Calculated properties

| Formula | Space group | Method | Result |
|---|---|---|---|
| Ba2LuOsO6 | Fm-3m | r²SCAN | energy offset ΔE to the next same-spin valence band 0.30 eV |
| FrNaCdS₂ | #119 | r²SCAN+rVV10 | 4d orbital population per Cd atom (occupied states) 10; cadmium 4d band centre (filled states only, valence band top at zero) -7.60 eV; 3p orbital population per S atom (occupied states) 5.3; sulfur 3p band centre (filled states only, valence band top at zero) -1.14 eV |